Simulation summary

With r2SCAN, we obtain for BaTm₂O₄ in Pnma, No. 62 (at 600 kelvin) a size of cubic forces relative to harmonic forces in per cent for classical thermal motion of 21, a % of heat-carrying phonon scattering from 4ph processes of 8 and a coherences' conductivity κC as a percentage of total lattice thermal conductivity of 15.
Calculations on tetragonal arsenic pentoxide with r2SCAN yield a NLO coefficient d_powder of 0.00 pm/V and a maximum SHG coefficient d for parallel pump and harmonic polarizations of 0.00 pm/V.